According to HSE06, MgGa2SnO6 (space group R3) has a mean electron effective mass of 0.27 m_e.

According to r2SCAN, Cs2SeCl4Br2 (space group I4/mmm, tetragonal) has a mean electron effective mass of 0.58 m_e.

At the HSE06 level, Mg2Hg2SSe3 (space group P3m1, trigonal) shows a mean electron effective mass of 0.11 m_e.

According to MS-B86bl, LiNbRhGa (space group F-43m, cubic) has a mean electron effective mass of 0.29 m_e.

According to r2SCAN+D3(BJ), Li2SrPbSb2 (space group P-3m1, trigonal) has a mean electron effective mass of 0.18 m_e.

At the OFR2 level, In2MnHgF6 (space group Fm-3m) (remark: doubtful) shows a mean electron effective mass of 1.30 m_e.

At the r2SCAN level, Ag2ZrF6 (space group P-31m) shows a mean electron effective mass of 0.64 m_e.

According to AM05, Ba2Nb2O7 (space group C2/m, monoclinic) has a mean electron effective mass of 1.55 m_e.

At the r2SCAN+rVV10 level, MoTlOCl4 (space group C2) (remark: doubtful) shows a mean electron effective mass of 4.16 m_e.

According to PBEsol, Ba2Ag2Cd2S5 (space group C2/m, monoclinic) has a mean electron effective mass of 0.22 m_e.

At the PBEsol level, MgCd4SSe4 (space group Imm2) shows a mean electron effective mass of 0.09 m_e.

At the LDA level, SrCaTe6 (space group P-4, tetragonal) shows a mean electron effective mass of 0.16 m_e.

At the TASK level, CsAgBr2 (space group R-3m, rhombohedral) shows a mean electron effective mass of 0.41 m_e.

According to r2SCAN+D3(BJ)-ATM, Sr3CaO4 (space group Cmmm) (remark: doubtful) has a mean electron effective mass of 0.54 m_e.

According to r2SCAN+D4, BeCd2ZnTe4 (space group R3m, rhombohedral) has a mean electron effective mass of 0.13 m_e.

At the r2SCAN+SOC level, FrLiCdTeSe (space group C222_1, orthorhombic) shows a mean electron effective mass of 0.18 m_e.

At the N12 level, Cu2ZnGeS3Te (space group Cm, monoclinic) shows a mean electron effective mass of 0.13 m_e.

At the HSE06 level, KCdSbCl6 (space group P312, trigonal) shows a mean electron effective mass of 1.07 m_e.

According to PBEsol, MgZnTl2F6 (space group Fm-3m, cubic) has a mean electron effective mass of 0.46 m_e.

According to r2SCAN+D3(BJ), AlPSiS (space group P3m1, trigonal) has a mean electron effective mass of 0.52 m_e.

At the LDA level, InBPSb (space group R3m) shows a mean electron effective mass of 0.30 m_e.

According to SCAN, Ba2AuP (space group Fm-3m, cubic) has a mean electron effective mass of 0.17 m_e.

According to r2SCAN, Ti2Sn2Te3SSe4 (space group P1, triclinic) has a mean electron effective mass of 0.61 m_e.

According to WC, HfAuAl (space group F-43m, cubic) has a mean electron effective mass of 0.32 m_e.

According to HSE06, Mg2Zn2SnSiO8 (space group C2/m) has a mean electron effective mass of 0.32 m_e.

At the PBEsol level, Cs2SICl3Br2 (space group Fmm2, orthorhombic) shows a mean electron effective mass of 0.47 m_e.

At the HISS level, cesium dichlorobromide (CsBrCl2) (space group R-3m, rhombohedral) shows a mean electron effective mass of 0.87 m_e.

According to PBEsol, MgZnSe2 (space group Pmn2_1, orthorhombic) has a mean electron effective mass of 0.15 m_e.

According to rSCAN, CaAl2C2 (space group P-3m1) has a mean electron effective mass of 0.38 m_e.

According to BEEF-vdW, Cu2CdSiS2Te2 (space group C2, monoclinic) has a mean electron effective mass of 0.11 m_e.

At the TASK level, ZnWS4 (space group C2/c, monoclinic) (remark: doubtful: the gap is so narrow that the bands may be inverted) shows a mean electron effective mass of 0.24 m_e.

At the LDA level, Zn4Se2STe (space group I-42m, tetragonal) shows a mean electron effective mass of 0.09 m_e.